DFT results

Calculations on a freestanding 0.67-nm-thick (100)-oriented thin film of NbP in I41md (4-atomic-layer slab, ordered H adsorption on the top side at a coverage of 2.6 × 10¹⁴ atoms/cm²) with RPBE on rescaled r2SCAN geometries (remark: not checked against measurements) yield an adsorption energy per H atom relative to ½ H2 (negative = bound, no ZPE) of -1.09 eV.